We ran EAM (force field) on TaW6 (space group #139) (+1.5% biaxial strain in the (001) plane, other dimensions held) and found that its energy relative to the unstrained cell is 14.54 meV/atom and its mean in-plane stress, positive in tension is 9.297 GPa. When NaLi2F3 (space group #10) is calculated with PET-MAD-S 1.6 (machine-learned potential), the bulk modulus is 63 GPa. When PbF2 (space group #225) (+2.4% biaxial strain in the (001) plane, other dimensions held) is calculated with PET-OMAD-S (machine-learned potential), the energy relative to the unstrained cell is 8.965 meV/atom and the mean in-plane stress, positive in tension is 3.454 GPa. We ran PBEsol on TlCuMnN2 (space group #115) and found that its volume is 15.5 Å³/atom. We ran PBEsol on Ta2WCN2 (space group #38) (+2.4% biaxial strain in the (100) plane, other dimensions held) and found that its density of states within about 0.2 eV of the Fermi level is 0.064 states/eV per atom, its energy relative to the unstrained cell is 32.12 meV/atom and its mean in-plane stress, positive in tension is 19.38 GPa. When Pd2PtCo3O6 (space group C2/m) (at 5 GPa) is calculated with PBE, the volume is 10.3 Å³/atom. When MnFeCo2Ni4 (space group #25) is calculated with PBEsol, the net moment is 1.37 μB/atom. When Ca2SrP2O8 (space group #166) (+2.4% uniaxial strain along [0001]) is calculated with PBEsol+D3(BJ), the calculated band gap is 5.33 eV.